Calculated properties

[DFT (r2SCAN)] monoclinic La2Ni2Au3 (C2/m): mean Ni-site bond distance (CN = 10) = 2.856 angstrom